Simulation summary

compound	space group	method	remark	B/G	longitudinal wave speed c_L [km s⁻¹]	transverse sound velocity [km s⁻¹]	v_m [km s⁻¹]	θ_D [K]	minimal lattice thermal conductivity (k_min) [W m-1 K-1]
FeIrZr₄	No. 97	r2SCAN	metallic, and in good metals electrons carry most of the heat	3.65	4.49	2.01	2.27	250	0.65
BaFe₂LaO₆	No. 123	r2SCAN+U	metallic, and in good metals electrons carry most of the heat	1.81	6.75	3.81	4.24	548	1.5